LAK gives HgS (space group P3121) (at 1 GPa) an electronic DOS in a window of about ±0.2 eV centered on the Fermi energy of 0.237 states/eV per atom. PET-OMAD-S (machine-learned potential) gives B2AsSb (space group P3m1) (-1.6% biaxial strain in the (0001) plane) (remark: without LO-TO splitting) an ω_max(Γ) of 662 cm-1. DFT-PBE predicts that Ba2ZnSO6 (space group Fm-3m) (remark: without LO-TO splitting) has an ω_max(Γ) of 606 cm-1. DFT-PBE gives high tridymite (SiO2) (-1.6% biaxial strain parallel to (10-10)) a strain energy of 6.423 meV atom⁻¹ and an average in-plane normal stress (+ tensile, − compressive) of -3.543 GPa.